Calculated properties

Within RPBE + dilute-defect thermodynamics, Y on Al's site in Al2Y (Fd-3m) (remark: not checked against measurements) is found to have a low-T effective defect formation energy, E_f^eff, for the on-stoichiometry crystal of 1.86 eV. Within r2SCAN + dilute-defect thermodynamics, interstitial Lu in cubic LuAl3 (#221) (one host Al atom pushed out of its lattice position) (remark: not checked against measurements) is found to have a low-T effective defect formation energy, E_f^eff, for the on-stoichiometry crystal of 3.99 eV. Al on Pd's site in Pd2Al3 (P-3m1) was studied in r2SCAN + dilute-defect thermodynamics (remark: not checked against measurements), where its low-T effective defect formation energy, E_f^eff, for the on-stoichiometry crystal equals 0.66 eV. Interstitial Al in tetragonal titanium trialuminide (#139) (tetragonal D0_22-ordered, space group I4/mmm (No. 139)) was studied in r2SCAN + dilute-defect thermodynamics (remark: not checked against measurements; a host atom left its site as it relaxed), where its low-T effective defect formation energy, E_f^eff, for the on-stoichiometry crystal equals 2.32 eV. Within RPBE + dilute-defect thermodynamics, Mo on the Al site in cubic AlMo3 (#223) (remark: not checked against measurements) is found to have a low-T effective defect formation energy, E_f^eff, for the on-stoichiometry crystal of 1.26 eV. Off-center Si on Sc's site in ScSi (Cmcm) was studied in PBEsol + dilute-defect thermodynamics (remark: not checked against measurements), where its low-T effective defect formation energy, E_f^eff, for the on-stoichiometry crystal equals 2.61 eV. Within PBEsol + dilute-defect thermodynamics, Li on the Al site in cubic LiAl3 (#221) (remark: not checked against measurements; defects are too plentiful for the dilute model) is found to have a low-T effective defect formation energy, E_f^eff, for the on-stoichiometry crystal of 0.23 eV. Within r2SCAN + dilute-defect thermodynamics, Ni on the Si site in cubic trinickel silicide (#221) (remark: not checked against measurements; it's magnetic in only some functionals) is found to have a low-T effective defect formation energy, E_f^eff, for the on-stoichiometry crystal of 1.05 eV. Interstitial Si in tetragonal dizirconium silicide (#140) was studied in r2SCAN + dilute-defect thermodynamics (remark: not checked against measurements), where its low-T effective defect formation energy, E_f^eff, for the on-stoichiometry crystal equals 3.99 eV. Within r2SCAN + dilute-defect thermodynamics, Al on the Zr site in cubic AlZr3 (#221) (remark: not checked against measurements) is found to have a low-T effective defect formation energy, E_f^eff, for the on-stoichiometry crystal of 0.86 eV. Si on the vanadium site in hexagonal vanadium disilicide (#180) was studied in r2SCAN + dilute-defect thermodynamics (remark: not checked against measurements), where its low-T effective defect formation energy, E_f^eff, for the on-stoichiometry crystal equals 3.46 eV. Interstitial Si in orthorhombic yttrium monosilicide (#63) was studied in PBEsol + dilute-defect thermodynamics (remark: not checked against measurements), where its low-T effective defect formation energy, E_f^eff, for the on-stoichiometry crystal equals 2.94 eV.